At the r2SCAN meta-GGA level, cubic zinc hexafluorozirconate shows a shear elastic modulus of 33 GPa and a Young's modulus of elasticity of 89 GPa.
According to r2SCAN meta-GGA, orthorhombic Cr₃CN [Cmcm] (without spin polarization) has a shear elastic modulus of 133 GPa and a Young's modulus of elasticity of 352 GPa.
At the r2SCAN meta-GGA level, OsPS [P21/c] shows a shear elastic modulus of 134 GPa and a Young's modulus of elasticity of 326 GPa.
At the HSE06 under pressure (with r2SCAN's cells and pressures) level, orthorhombic La₂SbS₅Br [Pnma] shows a HSE06 minimum direct gap deformation potential dE_g^dir/d ln V of -1.76 eV.
At the rev-vdW-DF2 level, tetragonal germanium(IV) sulfide [P4₂/nmc] shows a calculated energy gap of 0.93 eV. Experiment gives GeS2 (phase not stated) a band gap of 3.4 eV.
At the HSE06 hybrid DFT level, tetragonal TiSr₂SiN₄ [I4̄] shows a total magnetic moment per atom of 0.00 μB/atom.
At the DFT (PBE) level, orthorhombic TaRbB₂O₆ [Pmn2₁] shows an E_f of -2.59 eV/atom.
At the HSEsol level, monoclinic Rb₂SiOS₂ [C2/m] shows a volume of 26.9 Å³/atom.